Simulation summary

Formula, Space group, Method, Result
Ca4Sb2S, I-42d, r2SCAN+rVV10, NN Ca–S separation 2.94 Å; NN Ca–Sb separation 3.05 Å
CsYIn2I6, "R3, No. 146", r2SCAN+rVV10, NN Y–I separation 3.01 Å; NN In–I separation 3.32 Å; NN Cs–I separation 3.75 Å
PbMgMnBr6, "P-31c, No. 163", r2SCAN+U+rVV10, NN Mg–Br separation 2.67 Å; NN Mn–Br separation 2.68 Å; NN Pb–Br separation 3.03 Å
PdSnSb, "P21/c, No. 14", r²SCAN, NN Pd–Sn separation 2.68 Å; NN Pd–Sb separation 2.70 Å
KHgFe2I8, P-1, r2SCAN+U+rVV10, NN Fe–I separation 2.57 Å; NN Hg–I separation 2.90 Å; NN K–I separation 3.92 Å
Tl2InPuBr6, P21/c, r2SCAN+U, NN Pu–Br separation 2.88 Å; NN In–Br separation 3.26 Å; NN Tl–Br separation 3.27 Å
MnFe7(PO4)8, "Pm, No. 6", r2SCAN+U, NN P–O separation 1.51 Å; NN Mn–O separation 1.86 Å; NN Fe–O separation 1.92 Å
Fe6Ge2C, "P4/mmm, No. 123", r²SCAN, NN Fe–C separation 1.93 Å; closest Fe–Fe contact distance 2.50 Å; NN Fe–Ge separation 2.57 Å
Y4CoSn, "C2/c, No. 15", r²SCAN, NN Y–Co separation 2.81 Å; NN Y–Sn separation 3.17 Å
Ni2PdSe4, "Fd-3m, No. 227", r²SCAN, NN Ni–Se separation 2.41 Å; NN Pd–Se separation 2.44 Å
SrSn(PO4)2, "C2/m, No. 12", r²SCAN, NN P–O separation 1.50 Å; NN Sn–O separation 2.00 Å; NN Sr–O separation 2.58 Å
CoAl2, P-62m, r²SCAN, NN Co–Al separation 2.38 Å
hcp Ni, "P63/mmc, No. 194", r²SCAN, closest Ni–Ni contact distance 2.45 Å
Fe2Pd6Sb, "Fmmm, No. 69", r²SCAN, NN Fe–Pd separation 2.57 Å; NN Pd–Sb separation 2.66 Å
RbBaUBr6, "P-31c, No. 163", r2SCAN+U, NN U–Br separation 2.93 Å; NN Ba–Br separation 3.23 Å; NN Rb–Br separation 3.47 Å
Zr3TaTe8, "R-3m, No. 166", r2SCAN+rVV10, NN Ta–Te separation 2.82 Å; NN Zr–Te separation 2.89 Å
Ba4SbTe2I, "P2/m, No. 10", r2SCAN+rVV10, NN Ba–Sb separation 3.44 Å; NN Ba–Te separation 3.44 Å; NN Ba–I separation 3.57 Å
Pr2Ga, "Pnma, No. 62", r²SCAN, NN Pr–Ga separation 3.12 Å
KTl2PaS4, P2/m, r2SCAN+rVV10, NN Pa–S separation 2.55 Å; NN K–S separation 3.07 Å; NN Tl–S separation 3.09 Å
PtCuZn, "P3m1, No. 156", r²SCAN, NN Cu–Zn separation 2.39 Å; NN Pt–Zn separation 2.69 Å
Mg3Ni9GeC2, "P-3m1, No. 164", r²SCAN, NN Ni–C separation 1.83 Å; NN Ni–Ge separation 2.33 Å; NN Mg–Ni separation 2.57 Å
Ca2VIr3, "P63/mmc, No. 194", r²SCAN, NN V–Ir separation 2.56 Å; closest Ca–Ca contact distance 2.87 Å
NaNdCu2F8, "I422, No. 97", r²SCAN, NN Cu–F separation 1.89 Å; NN Nd–F separation 2.37 Å; NN Na–F separation 2.41 Å
Na3CuFe3O8, R-3m, r2SCAN+U, NN Cu–O separation 1.99 Å; NN Fe–O separation 2.01 Å; NN Na–O separation 2.35 Å
Nb5Ge2As, "I4/mcm, No. 140", r²SCAN, closest Ge–Ge contact distance 2.55 Å; NN Nb–Ge separation 2.60 Å; NN Nb–As separation 2.76 Å
Sc3Zr, "Imm2, No. 44", r²SCAN, closest Sc–Sc contact distance 3.19 Å; NN Sc–Zr separation 3.20 Å
Nb3MoMn8, "P1, No. 1", r²SCAN, closest Mn–Mn contact distance 2.34 Å; NN Nb–Mn separation 2.80 Å; NN Mo–Mn separation 2.86 Å
Tm2Te5, "Cmcm, No. 63", r2SCAN+rVV10, closest Te–Te contact distance 3.06 Å; NN Tm–Te separation 3.07 Å
Cu6AuIn, "P-6m2, No. 187", r²SCAN, closest Cu–Cu contact distance 2.54 Å; NN Cu–Au separation 2.68 Å; NN Cu–In separation 2.68 Å
C8H12N2O3, P21, r2SCAN+rVV10, NN H–N separation 1.01 Å; NN C–H separation 1.09 Å; NN C–O separation 1.25 Å
Rb2NaNiBr6, "R-3m, No. 166", r2SCAN+U+rVV10, NN Ni–Br separation 2.51 Å; NN Na–Br separation 2.80 Å; NN Rb–Br separation 3.68 Å
Cs2B2S3O13, "P21/c, No. 14", r²SCAN, NN B–O separation 1.40 Å; NN S–O separation 1.43 Å; NN Cs–O separation 3.05 Å